Task: estimate the r2SCAN+rVV10 result for the reaction MoO2(acac)2 → C10H13MoO6* + H* (by C-H scission, with the H going to the surface's N; MoO2(acac)2 = bis(acetylacetonato)dioxomolybdenum) on bare c-TaN(100) (distorted) (supercell area of 1.54 nm²) (remark: crowded by its periodic images; other bonds change too; the ideal slab's distortion is peculiar to this cell).
Answer: Bader charge of the reacting Ta atom at the transition state 1.95 e, Bader charge of the reacting N atom at the transition state -1.74 e, Bader charge of the reacting C atom at the transition state -0.37 e and Bader charge of the reacting H atom at the transition state 0.35 e